B2 NiMn [#221], +3% uniaxial strain along [001]
functional: BLYP
min. optical phonon freq. at Γ (imag. as negative): 204.6 cm^-1